{"formula": "BaPd₂Se₄", "sg": "P2₁/m, #11", "xc": "r²SCAN", "enthalpy of formation [eV per atom]": -0.94}